PBE predicts that Lu2Ni12As7 [P-6] has a largest on-site spin moment of 0.000 μ_B.